Compound  Case  Functional  Remark  d_min(Ru–Al) [Å]  Distance from Ru to its farthest bonded Al neighbor [Å]  min. Ru-Ru bond distance [Å]  Ru-Ru bond length (max) [Å]  Minimum Ru–Cl bond distance to the adsorbed species [Å]  Longest Ru–Cl bond length to the adsorbate [Å]
clean RuAl(110)  surface Ru atom (bonded to 6 Al and 4 Ru, and to 2 Cl of the adsorbate; 0.2 Å above the adsorbate-free surface's top heavy atom) beside reacted SnCl4 (split into Cl2Sn (on Ru) and 2 × Cl (on Al and Ru)), coverage 1.00 per nm²  r²SCAN+rVV10  other products may be lower  2.62  2.69  2.91  3.10  2.48  2.49